DFT results

1. AlTi in P4/mmm, L10 structure, in uniaxial strain normal to (001), lateral lattice held: RPBE (remark: not checked against measurements; in r2SCAN an instability sets in before the peak) theoretical strength in uniaxial strain, taken at the first true-stress peak 25.0 GPa, nominal tensile strain at the stress maximum 33 %